Computed values

WZ InP, uniaxial [0001] strain of +1.2%
functional: PET-OMat-S (machine-learned potential)
strain energy E$_s$: 1.318 meV atom⁻¹
longitudinal stress in uniaxial tension (+) or compression (−): 1.309 GPa

Ni3Au2Cd3 in Pmmm, +1.6% biaxial strain in the (001) plane
functional: PBE
V/N: 16.2 Å3/atom